r2SCAN+D3(BJ) predicts that a sheet of SnO2 (two layers, turned 180°, O over O) has an IP of 8.68 eV.
r2SCAN+rVV10 gives a freestanding sheet of BiSbSeTe2 (2L, parallel orientation, Te eclipsing Te) (remark: doubtful) an IP of 5.06 eV.
LDA predicts that a sheet of In2SeS (two layers, parallel, Se over a hollow) (remark: doubtful) has an IP of 6.22 eV.
LDA gives a sheet of HfSe2 (two layers, turned 180°, Se over Se) an IP of 5.55 eV.
r2SCAN+rVV10 predicts that a sheet of CdCl2 (two layers, turned 180°, Cl over Cl) has an IP of 8.36 eV.
PBEsol+D3(BJ) gives a freestanding sheet of Sb2SeTe2 (bilayer, 0° twist, Te atop Se) (remark: doubtful) an IP of 5.18 eV.
PBE+D3(BJ) predicts that a freestanding sheet of SbGaSe2S (bilayer, one layer rotated by 180°, Se directly above S) (remark: doubtful) has an IP of 5.37 eV.
optB86b-vdW predicts that a freestanding sheet of molybdenum(IV) sulfide (bilayer, one layer rotated by 180°, S directly above S) has an IP of 5.84 eV.
PBE+D3(BJ) gives a sheet of GaS an IP of 6.31 eV.
PBE+D3(BJ) predicts that a freestanding sheet of platinic oxide (bilayer, one layer rotated by 180°, O over deeper-lying O) has an IP of 6.99 eV.
LDA predicts that a sheet of GaTe (two layers, parallel, Te over Te) has an IP of 5.28 eV.
LDA predicts that a freestanding sheet of ordered In0.5Ga0.5S (bilayer, 180° twist, S above a hollow site) (remark: doubtful) has an IP of 6.48 eV.
PBE+D3(BJ) gives a sheet of InTe (two layers, turned 180°, Te over Te) an IP of 5.17 eV.
r2SCAN gives a sheet of MoTe2 (two layers, parallel, Te over a hollow) (remark: doubtful) an IP of 4.96 eV.
LAK predicts that a freestanding sheet of gallium monoselenide (bilayer, 180° twist, Se above a hollow site) has an IP of 5.73 eV.
r2SCAN+D3(BJ) predicts that a sheet of BiSbTe3 (remark: doubtful) has an IP of 5.23 eV.
LDA gives a freestanding sheet of BiSbSe2Te (bilayer, 0° twist, Se atop Te) an IP of 5.56 eV.
PBE+D3(BJ) gives a freestanding sheet of antimony tritelluride (bilayer, one layer rotated by 180°, Te directly above Sb) (remark: doubtful) an IP of 4.64 eV.
HSE06 predicts that a freestanding sheet of GeBrI (remark: doubtful) has an IP of 6.93 eV.
PBE+D3(BJ) predicts that a freestanding sheet of MnBi2Te4 (two stacked monolayers, same orientation, tellurium above deeper-lying tellurium) has an IP of 4.49 eV.
LDA gives a freestanding sheet of WSSe (bilayer, one layer rotated by 180°, Se directly above S) (remark: doubtful) an IP of 5.87 eV.
HSE06@PBE predicts that a freestanding sheet of tungsten(IV) sulfide (bilayer, one layer rotated by 180°, S directly above W) has an IP of 5.48 eV.
HSE06 predicts that a freestanding sheet of tungsten(IV) telluride has an IP of 5.02 eV.
r2SCAN+D3(BJ) predicts that a freestanding sheet of calcium dichloride (2L, parallel orientation, Cl eclipsing Cl) has an IP of 8.47 eV.